Calculations on F substituting for C in Si7C (P-43m) (1 in 4) with LDA (remark: doubtful: it includes the strain energy of another functional's geometry) yield a substitutional energy of -2.47 eV.

Calculations on the (0001) surface plane of hexagonal Na<sub>3</sub>Bi (P6<sub>3</sub>/mmc, #194) (5.6 Å film) with PBEsol yield a work function Φ of 3.54 eV.

Calculations on the (101) surface plane of bct C (I4/mmm, #139) (10.8 Å film, hydrogen-capped) with r2SCAN+D4 yield an IP of 2.97 eV.

With PBE, we obtain for the (001) surface plane of β-Ag<sub>2</sub>Te (7.7 Å film) an electron affinity χ of 3.89 eV.

With PBE, we obtain for a (100)-cut slab of CaCO (about 9 Å thick, with Si for the outermost C) a mean density of states in a window of roughly ±0.2 eV centred on E<sub>F</sub> of 0.550 states/eV per atom.

Calculations on a two-dimensional crystal of ZnCd<sub>3</sub>Se<sub>4</sub> (I-42m, #121) (2 layers) with rVV10 yield an IP of 5.94 eV.

With PBEsol, we obtain for InAlSb<sub>2</sub> (P-4m2, #115) a stiffness matrix element C44 of 31.48 GPa, a ν (Hill average) of 0.284, a longitudinal wave speed c<sub>L</sub> in a polycrystal of 4.013 km/s, a polycrystalline transverse sound velocity of 2.205 km/s and a Debye temperature from elastic wave velocities of 230.9 K.

With r²SCAN, we obtain for CdBi<sub>2</sub>O<sub>6</sub> (Pmn2<sub>1</sub>, #31) (remark: doubtful: the gap is so narrow that the bands may be inverted) an electron effective mass m* of 0.39 m₀.